| Compound | Symmetry | System | Method | Remark | Result | experimental value |
|---|---|---|---|---|---|---|
| RuAl (ruthenium aluminide) | - | film with its surfaces parallel to the (110) planes, thickness ≈ 11 Å, Ti substituted for the outermost Al | PBEsol | - | density of states within about 0.2 eV of the Fermi energy 0.712 states/eV per atom | - |
| Cd3Zn3Se3TeS2 | Cm | - | PBEsol | - | average distance from Te to its 4 nearest neighbors 2.680 Å; average distance from S to its 4 nearest neighbors 2.423 Å | - |
| ZrGeSi4N8 | F-43m | - | GFN1-xTB (tight binding) | - | speed of sound (shear waves, polycrystal) 4.540 km s⁻¹; Debye temperature from elastic constants 705.8 K | - |
| chalcopyrite silver gallium selenide | - | (110) face, d_slab = 8.4 Å | SevenNet-0 (machine-learned potential) | - | γ_surf 0.24 J m-2 | - |
| Hf2CoNi3Si4 | Cm | (010) surface, 3.7 Å film | PET-OMat-S (machine-learned potential) | doubtful: the cells may differ in a second way, such as a distortion that only some of them made, so their differences needn't come from the stated change | γ_surf 2.00 J m-2 | - |
| MoNbS₂Se₂ | P6̄m2, no. 187 | Cl_Se, dopant: Cl, 25% | LDA | - | density of states within about 0.4 eV of the Fermi energy 0.590 states/eV per atom | - |
| Tl2HF | - | sheet | MS2 | doubtful | electron affinity 3.33 eV | - |
| rutile tin dioxide | - | - | HSE06 | - | calculated Eg (direct) 2.401 eV | band gap = 3.7 eV (rutile, 0 K) |
| CuAlSe2 | Amm2 | - | rev-vdW-DF2 | - | unit cell dimension a 3.544 Å; b lattice parameter 3.532 Å; c-axis length 12.99 Å | - |
| RuPt | C2/m | - | LDA | - | density of states within about 0.4 eV of the Fermi energy 1.299 states/eV per atom | - |
| PaSO | F4̄3m, no. 216 | N_S, sublattice concentration 1/8 | r2SCAN | - | unit cell dimension a 5.996 Å; average of the 4 shortest interatomic distances from the doping site 2.243 Å; volume change per atom -1.557 % | - |
| titanium dioxide(B) | - | (100) face, d_slab = 5.9 Å | PBE | - | E_vac − E_VBM 7.86 eV | TiO2 (phase not stated): ionisation energy = 7.3 eV |